Simulation summary

formula & space group & case & method & remark & result \\
\hline
diamond-cubic Ge & Fd-3m & P on Ge's site next to a vacancy of Ge, net spin 0 μB at charge -1 and 1 μB at charge -2 & DD-r2SCAN & the spin is unsure; depends on the cell's size; such values missed their lab check & vertical luminescence energy for conduction-band electron capture, initial defect charge -1 0.30 eV; vertical defect-to-conduction-band transition energy, initial charge -2 0.37 eV; photon energy of vertical emission on hole capture at charge -2, if radiative 0.33 eV; vertical excitation energy from the VBM to the defect level, initial charge state -1 0.41 eV \\
A-type La$_2$O$_3$ & - & C incorporated on the O sublattice (C$_{\mathrm{O}}$), spin state with total moment 1 μB for defect charge -1 and 0 μB for defect charge -2 & DD-r2SCAN & such values missed their lab check & vertical luminescence energy for conduction-band electron capture, initial defect charge -1 1.06 eV; vertical defect-to-conduction-band transition energy, initial charge -2 2.54 eV \\
diamond cubic Si & - & Te–Sn defect pair (Te$_{\mathrm{Si}}$–Sn$_{\mathrm{Si}}$), spin state with total moment 0 μB for defect charge +2 and 1 μB for defect charge +1 & DD-r2SCAN & such values missed their lab check & vertical luminescence energy for conduction-band electron capture, initial defect charge +2 0.41 eV; vertical defect-to-conduction-band transition energy, initial charge +1 0.48 eV; photon energy of vertical emission on hole capture at charge +1, if radiative 0.66 eV; vertical excitation energy from the VBM to the defect level, initial charge state +2 0.74 eV \\
baddeleyite (ZrO$_2$) & - & C incorporated on the O sublattice (C$_{\mathrm{O}}$), O sublattice position coordinated by 3 Zr atoms, mean separation 2.09 Å, total spin magnetization 2 μB (charge state +2), 1 μB (charge state +1), metastable state of the +2 defect & HSE06 & one charge is never the lowest (negative U); such energies were too low in their lab check & vertical luminescence energy for conduction-band electron capture, initial defect charge +2 1.57 eV; vertical defect-to-conduction-band transition energy, initial charge +1 3.54 eV \\
bixbyite In2O3 & Ia-3 & Ga on In's site next to a vacancy of In, on the In site with 6 O neighbours at a mean 2.19 Å and the In site with 6 O neighbours at a mean 2.19 Å, net spin 3 μB at charge +2 and 2 μB at charge +1 & HSE06 & the same atoms are lower as another defect; such energies were too low in their lab check & vertical luminescence energy for conduction-band electron capture, initial defect charge +2 0.96 eV \\
beta-Si$_3$N$_4$ & - & Si–Al defect pair (Si$_{\mathrm{N}}$–Al$_{\mathrm{Si}}$), N site with 3 Si ligands, mean bond length 1.73 Å, net spin moment 1 μB when the charge is +1 and 0 μB when it is 0 & DD-r2SCAN & one charge is never the lowest (negative U); the pair isn't bound at some charges; such values missed their lab check & vertical luminescence energy for conduction-band electron capture, initial defect charge +1 3.50 eV; vertical defect-to-conduction-band transition energy, initial charge 0 5.56 eV; photon energy of vertical emission on hole capture at charge 0, if radiative 1.39 eV; vertical excitation energy from the VBM to the defect level, initial charge state +1 3.45 eV \\
InGaZnO$_4$ & P2/m, no. 10 & N–Mg defect pair (N$_{\mathrm{O}}$–Mg$_{\mathrm{Zn}}$), ordered-cation cell, O site, neighbours 2 Ga + 2 Zn, d$_{avg}$ = 1.99 Å, M = 2 μB (q = +3), M = 1 μB (q = +2), metastable at q = +3 & DD-r2SCAN & one charge is never the lowest (negative U); the pair isn't bound at some charges; such values missed their lab check & vertical luminescence energy for conduction-band electron capture, initial defect charge +3 1.04 eV; vertical excitation energy from the VBM to the defect level, initial charge state +3 3.04 eV \\
m-HfO$_2$ & - & vacancy–vacancy defect pair (v$_{\mathrm{O}}$–v$_{\mathrm{O}}$), O sites: CN = 4 to Hf, d$_{avg}$ = 2.20 Å, and CN = 3 to Hf, d$_{avg}$ = 2.08 Å, M = 0 μB (q = +2), 1 μB (q = +1), metastable at q = +2 & r2SCAN & the pair isn't bound at some charges; the host also self-traps holes; such energies were too low in their lab check & photon energy of vertical emission on hole capture at charge +1, if radiative 2.03 eV; vertical excitation energy from the VBM to the defect level, initial charge state +2 3.60 eV \\
rutile TiO2 & P42/mnm & Rh on Ti's site, net spin 1 μB at charge 0 and 0 μB at charge -1 & r2SCAN & depends on the cell's size; such energies were too low in their lab check & vertical luminescence energy for conduction-band electron capture, initial defect charge 0 0.93 eV; vertical defect-to-conduction-band transition energy, initial charge -1 2.04 eV \\
cubic Y$_2$O$_3$ & - & Fe incorporated on the Y sublattice (Fe$_{\mathrm{Y}}$), Y site with 6 O ligands, mean bond length 2.28 Å, net spin moment 5 μB when the charge is 0 and 4 μB when it is -1 & DD-r2SCAN & the host also self-traps holes; such values missed their lab check & photon energy of vertical emission on hole capture at charge -1, if radiative 2.80 eV; vertical excitation energy from the VBM to the defect level, initial charge state 0 5.44 eV \\
zinc-blende SiGe & - & O–vacancy defect pair (O$_{\mathrm{i}}$–v$_{\mathrm{Si}}$), chemically ordered alloy, total spin moment of 1 μ_B in the -1 charge state and 0 μ_B in the -2 charge state & DD-r2SCAN & the same atoms are lower as another defect; such values missed their lab check & vertical luminescence energy for conduction-band electron capture, initial defect charge -1 0.09 eV; vertical defect-to-conduction-band transition energy, initial charge -2 0.37 eV; photon energy of vertical emission on hole capture at charge -2, if radiative 0.73 eV; vertical excitation energy from the VBM to the defect level, initial charge state -1 1.01 eV \\
β-Ga2O3 & C2/m & Mo on Ga's site, on the Ga site with 4 O neighbours at a mean 1.84 Å, net spin 0 μB at charge +3 and 1 μB at charge +2, in a metastable form at charge +2 & DD-r2SCAN & the host also self-traps holes; such values missed their lab check & photon energy of vertical emission on hole capture at charge +2, if radiative 0.95 eV; vertical excitation energy from the VBM to the defect level, initial charge state +3 3.57 eV \\
HfZrO$_4$ & Pc, no. 7 & H–W defect pair (H$_{\mathrm{i}}$–W$_{\mathrm{Hf}}$), spin-polarized, total moment 1 μB at charge state 0 and 2 μB at charge state -1, not the lowest-energy structure but a metastable one at charge state -1 & DD-r2SCAN & such values missed their lab check & vertical luminescence energy for conduction-band electron capture, initial defect charge 0 0.13 eV; vertical defect-to-conduction-band transition energy, initial charge -1 3.30 eV \\
Cu2O & Pn-3m & N on O's site, net spin 2 μB at charge +1 and 1 μB at charge 0 & HSE06 & such energies were too low in their lab check & vertical luminescence energy for conduction-band electron capture, initial defect charge +1 1.95 eV; vertical excitation energy from the VBM to the defect level, initial charge state +1 0.09 eV \\
cubic GaAs & - & Mo incorporated on the Ga sublattice (Mo$_{\mathrm{Ga}}$), spin state with total moment 2 μB for defect charge +1 and 1 μB for defect charge 0 & HSE06 & the spin is unsure; such energies were too low in their lab check & vertical luminescence energy for conduction-band electron capture, initial defect charge +1 0.48 eV; vertical defect-to-conduction-band transition energy, initial charge 0 0.63 eV; photon energy of vertical emission on hole capture at charge 0, if radiative 0.72 eV; vertical excitation energy from the VBM to the defect level, initial charge state +1 0.87 eV \\
alpha-Al$_2$O$_3$ & - & vacancy–Ge defect pair (v$_{\mathrm{O}}$–Ge$_{\mathrm{Al}}$), spin state with total moment 1 μB for defect charge 0 and 0 μB for defect charge -1 & DD-r2SCAN & such values missed their lab check & vertical luminescence energy for conduction-band electron capture, initial defect charge 0 1.48 eV; vertical defect-to-conduction-band transition energy, initial charge -1 4.22 eV; photon energy of vertical emission on hole capture at charge -1, if radiative 5.93 eV; vertical excitation energy from the VBM to the defect level, initial charge state 0 8.67 eV \\